{"formula": "BiSbSSe2", "sg": "P2/m", "xc": "HISS", "remark": "doubtful: it includes the strain energy of another functional's geometry", "ΔH_mix relative to Bi2SSe2 (R-3m) and Sb2SSe2 (R-3m) [meV atom⁻¹]": -0.256}